DFT results

Within DFT (r2SCAN), an In atom (bonded to 5 O; 2.18 Å from the defect) at an O vacancy (charge +2; the missing O was bonded to 2 In and 2 Zn; nearest metals In at 2.2 Å, In at 2.4 Å, Zn at 2.7 Å, Zn at 2.9 Å and Zn at 3.1 Å) in a-InGaZnO4 obtained at a quenching rate of 270 K ps⁻¹ (remark: such values missed their lab check, which had only other elements; a learned potential made the glass) is found to have a quadrupole coupling C_Q of ¹¹⁵In of 162 MHz and a field-gradient asymmetry η of 0.78.